Computed values

Formula; Space group; System; Method; Remark; Result
a-InGaZnO4 at a low density of 5.24 g/cm³; -; "Zn atom (bonded to 3 O and 1 H; to 4 O without the defect; 1.89 Å from the defect) at an O vacancy holding one H (charge +1; as H on metal; the missing O was bonded to 1 In, 2 Ga and 1 Zn; nearest metals Ga at 2.0 Å, Ga at 2.0 Å, Zn at 2.1 Å, In at 2.4 Å and Zn at 3.7 Å)"; r2SCAN; "not checked against measurements; a learned potential made the glass; the structure isn't a minimum in HSE06; without the cell's charged background, about 0.2 eV higher per unit of positive charge; with the core hole its sign may differ"; "initial-state Zn 1s core-level shift (CLS) from the mean Zn binding energy in the defect-free film 0.73 eV; initial-state Zn 1s core-level binding energy shift relative to the same atom in the defect-free structure 0.46 eV"
BCl3/α-cristobalite SiO2(101), surface groups: 2.4 OSiMe3 nm⁻² + 2.4 OH nm⁻²; -; molecularly adsorbed at 0.61 per nm²; RPA@PBEsol//r²SCAN+rVV10; "not checked against measurements; distant slab atoms move, so it may depend on the cell's size; one of several forms of this termination; at best metastable, as a reacted form is lower in r2SCAN+rVV10"; adsorption energy (negative if bound) -0.32 eV
6-cation-layer α-Ga2O3(10-10) slab (corundum, R-3c) in vacuum; -; clean slab, indexed to a 5.0 × 5.0 × 13.4 Å bulk cell; r²SCAN+rVV10; not checked against measurements; "diagonal component of the surface stress tensor along the 4.99 Å cell edge (tension positive) 0.74 N/m; surface stress perpendicular to the 4.99 Å cell edge (tensile positive) -0.94 N/m; magnitude of the surface stress fxy (x along the 4.99 Å cell edge) 0.00 N/m"
gas-phase reaction WI → W + I; -; -; PBE0-D3(BJ); a ground state's spin is unsure; "bond dissociation enthalpy at 298 K 275.2 kJ/mol; reaction entropy ΔSr (298 K, 1 bar) 86 J/(mol K)"
cyclo[CH(O)CHCH2CHCHCH]* → cyclo[CCH(O)CHCHCHCH2]* + H* on Rh(211); -; -; RPBE//rev-vdW-DF2; -; transition-state energy relative to the adsorbed reactant 1.02 eV
Al/Sc-terminated Al3Sc(111) with adsorbed Si2; -; -; rev-vdW-DF2; this method missed its lab check; formation energy referenced to gas-phase SiH4 and H2 -0.15 eV
O interstitial in amorphous In-Ga-Zn-O (In:Ga:Zn = 1:3:6); -; at a site where it rests at charge 0 as a peroxide ion, with O bonded to Ga at 1.95 Å, Zn at 2.00 Å, Zn at 2.23 Å, and O bonded to In at 2.31 Å, In at 2.36 Å; HISS; "a learned potential made the glass; not checked against measurements, and a related check on crystals missed; a single hole may be bound too weakly; one site in one model; includes a lasting rearrangement of the glass"; "charge-state transition level (1-/2-) under the CBM 2.21 eV; charge-state transition level (1-/2-) referenced to the VBM 1.28 eV"
gas-phase reaction HfCl3I → HfCl2I + Cl; -; -; a collision-limit estimate on ωB97M(2)//PBE0-D3(BJ); not checked against measurements; "log10 of the upper limit to the high-pressure-limit rate constant (s⁻¹) at 200 °C -38.2; log10 of the upper limit to the high-pressure-limit rate constant (s⁻¹) at 300 °C -28.6; log10 of the upper limit to the high-pressure-limit rate constant (s⁻¹) at 400 °C -21.8"
bare platinum(111); -; "reaction Hf(MeCp)2Me2 → C14H19Hf* + H* (by C-H scission; Hf(MeCp)2Me2 = dimethylbis(methylcyclopentadienyl)hafnium), cell footprint 1.07 nm²"; r²SCAN+rVV10; "not checked against measurements; its electronic state is in doubt"; ΔEr for forming the adsorbed products from the non-interacting reactants -2.70 eV
reaction RuO(chd)* → Ru(chd)* + O* on Ru(10-11); -; chd: 1,3-cyclohexadiene; RPBE//rev-vdW-DF2; -; transition-state energy relative to the adsorbed reactant 0.10 eV
reaction HF + SiF2(OH)2 → H2O + SiF3(OH) in aqueous solution; -; un-ionized molecules at 1 M in pure water, without explicit solvation; ωB97M-V/SMD//B3LYP-D4; "checked against only a few measurements; the continuum hydrates HF too weakly"; "reaction Gibbs energy ΔrG at 25 °C -19.9 kJ/mol; electronic reaction energy ΔE -29.2 kJ/mol"
otherwise clean GaAs(001)-c(4×4)α; -; "reaction PH3(g) + CH3* → PH2* + CH4(g) (exchange with a surface group; the molecule's H atom bonds to the surface group's C atom, and the rest of the molecule stays on the surface) at a surface Ga atom, a neighbouring As bears H, the dimer is the middle one of its block, 1.28 nm² cell"; r²SCAN+rVV10; not checked against measurements; "activation energy from the adsorbed state 1.51 eV; ETS − E(separated reactants) 0.83 eV; reverse barrier from the adsorbed products 0.87 eV"
formation of rearranged Nb(SH)3⁻ and neutral SH by DEA to gaseous Nb(SH)4; -; -; B2GP-PLYP-D3(BJ)//ωB97X-D3(BJ); not checked against measurements; minimum energy thermochemically required for the reaction at 0 K 0.33 eV
diamond cubic silicon; Fd-3m; substitutional nitrogen (N_Si), q = 0, 1 unpaired e⁻, off-site N, n_def = 1 × 10²⁰ cm⁻³; PBEsol (partly with r²SCAN force constants) + T-matrix and Boltzmann transport; "the same calculation in r2SCAN missed its lab check; leaves out scattering by the defect's spin or reorientation; from a small supercell, whose images affect the defect strongly; sensitive to a small gap between the defect's levels"; "phonon thermal conductivity at 300 K with the defect's mass mismatch but unchanged force constants 122 W m⁻¹ K⁻¹; LTC at 300 K with the defect modelled solely by changes in interatomic force constants 67.8 W m⁻¹ K⁻¹"
gaseous Zn(NHMe)2; -; name: bis(methylamido)zinc; r²SCAN-D4//ωB97X-D3(BJ); not checked against measurements; "vertical ionization energy 7.56 eV; adiabatic ionization potential 7.27 eV"
Pd2Be; I4/mmm; -; PBEsol; not checked against measurements; "product of bulk resistivity and electron mean free path for current along a, with constant mean free path 8.10 ×10⁻¹⁶ Ω m²; c-axis ρ₀λ figure of merit in the constant-mean-free-path approximation 10.0 ×10⁻¹⁶ Ω m²; ρλ averaged over directions at constant λ 8.65 ×10⁻¹⁶ Ω m²"
the reaction Ru(CH3)Cl3* → RuCl3* + CH3* on Al-terminated RuAl(100); -; -; optB88-vdW//rev-vdW-DF2; "the same calculation in rev-vdW-DF2 missed its lab check; further bonds break past the saddle"; transition-state energy relative to the adsorbed reactant 1.04 eV
a-Al2O3 (7.2 OH/nm²); -; reaction O-H* + Hf(MeCp)2Me(OMe) → O-Hf(MeCp)2(OMe)* + CH4 (Hf(MeCp)2Me(OMe) = methoxo(methyl)bis(methylcyclopentadienyl)hafnium), 10 Pa gas pressure, 2.22 nm² cell; transition-state theory on rev-vdW-DF2//r²SCAN+rVV10; "this method missed its lab check on sticking probabilities; includes a rearrangement of the surface; one patch of a glass that a learned potential made; the slab has a lower form"; "kB T² d ln k/dT for the reaction from the adsorbed state at 250 °C 0.50 eV; log10 of the first-order rate constant for reaction of the adsorbed species, in s⁻¹, at 250 °C 8.4"
the reaction acac* → CH3C(O)CHC(CH2)O* + H* on Al/Co-terminated CoAl(110); -; acac: acetylacetonate; rev-vdW-DF2; not checked against measurements; reaction energy for separately adsorbed reactants and products -0.35 eV
wurtzite Al0.75Sc0.25N with Ga on 16.7% of the cation sites; -; (0001) film at +3% biaxial strain, one quasi-random Al28Sc12Ga8N48 cell, single domain; PBEsol; not checked against measurements; "e33 piezoelectric coefficient 3.09 C m⁻²; e31 piezoelectric coefficient -0.59 C m⁻²; e15 piezoelectric coefficient -0.12 C m⁻²; piezoelectric stress constant e31,f of a clamped thin film -2.74 C m⁻²"
surface-bound SiH2I on silicon-terminated Mo5Si3(110); -; -; rev-vdW-DF2; -; "total net Bader charge summed over the adsorbate atoms -0.29 e; ΔΦ_ads at an area of 1.01 nm² per adsorbate 0.19 eV; highest harmonic wavenumber of the adsorbate 2104 cm-1"
the aqueous equilibrium [TaF(OH)5]⁻ ⇌ [TaOF(OH)4]²⁻ + H⁺; -; -; ωB97M-V/SMD//B3LYP-D4 with 12 explicit outer waters plus a DLPNO-CCSD(T) correction found without them; "the same calculation in ωB97M-V/SMD missed its lab check; the method's mean absolute error on like measurements is 1.9 log units"; pKa (25 °C) 4.0
(Be, Ti)-codoped w-AlN with Be on 12.5% and Ti on 12.5% of cation sites; -; 0 GPa, Al36Be6Ti6N48 quasirandom supercell, single configuration, one polar domain; HSE06; not checked against measurements; "e33 piezoelectric coefficient 2.18 C m⁻²; e31 piezoelectric coefficient -0.54 C m⁻²; e15 piezoelectric coefficient -0.17 C m⁻²; piezoelectric stress constant e31,f of a clamped thin film -1.51 C m⁻²"
amorphous InGaZnO_x (In/Ga/Zn molar ratio 1/1/4); -; "O atom (bonded to 1 Ga and 3 Zn; 3.01 Å from the defect) at an O vacancy holding one H (charge +1; as H on metal; the missing O was bonded to 4 Zn; nearest metals Zn at 2.1 Å, Zn at 2.3 Å, Zn at 2.4 Å, Zn at 2.6 Å and Zn at 3.3 Å)"; LAK on r²SCAN geometries; "such values missed their lab check; a learned potential made the glass; includes a lasting rearrangement of the glass"; ¹⁷O quadrupole coupling C_Q (eQV_zz/h) -1.02 MHz
amorphous In-Ga-Zn oxide (In:Ga:Zn = 3:1:2); -; "Zn atom (bonded to 4 O; to 5 O without the defect; 3.76 Å from the defect) at an O vacancy (charge 0; the missing O was bonded to 2 In, 1 Ga and 1 Zn; nearest metals Ga at 1.5 Å, In at 1.9 Å, Zn at 2.0 Å, In at 2.6 Å and Ga at 3.0 Å)"; LAK on r²SCAN geometries; "such values missed their lab check; a learned potential made the glass"; ⁶⁷Zn quadrupole coupling C_Q (eQV_zz/h) 27.4 MHz
gas-phase ligand exchange Al(CH3CH(CH3)O)(CH3)2 + Zn(C2H5)2 → Al(C2H5)(CH3)2 + Zn(CH3CH(CH3)O)(C2H5); -; -; PBE0-D3(BJ)//ωB97X-D3(BJ); not checked against measurements; heat of reaction ΔH at 298 K 74.3 kJ/mol
amorphous Ta2O5 with 4.7 OH per nm²; -; "reaction C2H3O2* + H2O → AcOH + OH* at a full inhibitor layer of acetic acid (bound by AcOH + OH* → C2H3O2* + H2O; 3.9 per nm²), 1.27 nm² cell, gas at 10 Pa"; transition-state theory on optB88-vdW//r²SCAN+rVV10; "r2SCAN+rVV10 missed its lab check on layers' densities and losses; includes a rearrangement of the surface; one patch of a glass that a learned potential made; the reference surface relaxed to a lower form; the slab has a lower form"; "kB T² d ln k/dT for the reaction from the adsorbed state at 250 °C 0.11 eV; log10 of the first-order rate constant for reaction of the adsorbed species, in s⁻¹, at 250 °C 11.6"
gas-phase ion-pair formation e⁻ + IrCp(CO)(N2) → IrCp(CO)⁻ + N2⁺ + e⁻; -; -; r²SCAN-D4//ωB97X-D3(BJ); not checked against measurements; minimum energy thermochemically required for the reaction at 0 K 15.47 eV
gaseous CCl⁻; -; triplet, anion of: chloromethylidyne radical; ωB97X-D3(BJ); -; "zero-point energy EZP 0.031 eV; ωe 502 cm-1"
amorphous InGaZnO_x (In/Ga/Zn molar ratio 2/1/1); -; metal with a share of the trapped electrons at an O vacancy (charge 0); LAK on r²SCAN geometries; "such values missed their lab check, which had only other elements; a learned potential made the glass; some sites may ionize in a larger cell; some sites include a lasting rearrangement of the glass"; "mean abs(C_Q) of ¹¹⁵In over 29 sites where the atom is In 239 MHz; unsigned quadrupolar coupling C_Q of the ¹¹⁵In nucleus, lowest value among 29 sites where the species is In 124 MHz; highest absolute value of C_Q(¹¹⁵In) across 29 sites occupied by indium 412 MHz; 1σ variation over 29 In sites in the unsigned ¹¹⁵In NMR quadrupolar coupling C_Q 77 MHz; average magnitude of C_Q = e²qQ/h for ¹¹⁵In over the 5 sites with In–O coordination number 3 276 MHz; average magnitude of C_Q = e²qQ/h for ¹¹⁵In over the 16 sites with In–O coordination number 4 235 MHz"
zinc-blende indium phosphide; F-43m; hydrogen–hydrogen defect pair (H_i–H_i), charge-state-specific ground-state geometry; DD-r²SCAN; the pair may not be bound; "V_rel (q = +2, EF = VBM) 28.6 Å3; defect relaxation volume in charge state +2 at EF = E_CBM 56.7 Å3; lower bound over defect orientations of the formation energy change per unit tensile biaxial strain in the (001) plane, charge +2, Fermi level at VBM -129 meV/%; maximum dE_f/dε over defect orientations for biaxial tensile strain in the (001) plane, q = +2, EF at the VBM -94 meV/%; lowest slope of formation energy vs. tensile strain among defect orientations, uniaxial stress along [110], charge +2, Fermi level at the valence band maximum -84 meV/%; strain coefficient of the formation energy (tension positive) for uniaxial loading along [110] with free lateral relaxation, most positive over orientations, charge +2, Fermi level at EV -38 meV/%"
Ir(111)-(2×2) with 0.25 ML of O in fcc sites; -; C atom (bonded to 3 H and C) of intact adsorbed (1,3-cyclohexadiene)(methylcyclopentadienyl)iridium, adsorption density 0.98 nm⁻²; r²SCAN on r²SCAN+rVV10 geometries; the hole is probably overscreened in this small cell; "C Bader charge (core-hole state, incl. hole charge) -1.15 e; increase in the adsorbate's Bader electron population with the core hole (an overestimate of the charge transfer) 0.53"